Crystal, Symmetry, System, Theory, Result
BiSc2SbO8, Cmmm, -, HSE06, optical permittivity ε_opt 4.35; refractive index (RI) 2.09; double refraction 0.216; sub-bandgap reflectance 0.124; electronic dipole polarizability 18.7 Å³ per formula unit
Sr3Zn2Ge4, C2/m, -, r²SCAN, Drude plasma frequency 2.3 eV; Fermi-surface rms of the electron group velocity 0.51 ×10⁶ m/s; Fermi-level density of states g(EF) summed over spin 0.19 per eV per atom; electron-phonon coupling strength 0.38; λtr 0.44; λtr-weighted median phonon energy 9.9 meV
AlPSe2S2, P222, negative charge carriers (e⁻), HSE06 with spin–orbit coupling, maximum S²σ/τ at 300 K 5.5 ×10¹⁰ W/(m K² s); maximum S²σ/τ at 600 K 14 ×10¹⁰ W/(m K² s); maximum S²σ/τ at 900 K 17 ×10¹⁰ W/(m K² s)
potassium sulfide, Fm-3m, -, r²SCAN+rVV10, isochoric specific heat capacity (298 K) 0.654 J/g·K
Sr3Ge2P4, P21/c, at 600 K, r²SCAN+rVV10, cubic anharmonic force as a percentage of the harmonic force at classical thermal displacements 26; four-phonon percentage of the total scattering rate of heat-carrying phonons 8; percentage of κ_lat carried by phonon coherences 14
Mg2CdO3, P-3m1, p-type conduction, r²SCAN with spin–orbit coupling, "Seebeck coefficient (1e+18 cm⁻³ doping, 900 K) 900 uV/K; Seebeck coefficient (1e+19 cm⁻³ doping, 900 K) 702 uV/K; Seebeck coefficient (1e+20 cm⁻³ doping, 900 K) 503 uV/K; Seebeck coefficient (1e+21 cm⁻³ doping, 900 K) 306 uV/K"
BiGeF5, P1, -, r²SCAN, wavenumber of the most intense Raman band 57 cm-1; area percentage of the strongest Raman peak 8; Raman efficiency dS/dΩ of the most intense line 30 ×10⁻⁹ per cm per sr; Raman efficiency (total) 380 ×10⁻⁹ per cm per sr; average electronic dielectric constant 2.93
SrCaAs2, P-62m, p-type conduction, HSE06 with spin–orbit coupling, "Seebeck coefficient (1e+18 cm⁻³ doping, 900 K) -191 uV/K; Seebeck coefficient (1e+19 cm⁻³ doping, 900 K) 207 uV/K; Seebeck coefficient (1e+20 cm⁻³ doping, 900 K) 201 uV/K; Seebeck coefficient (1e+21 cm⁻³ doping, 900 K) 77 uV/K"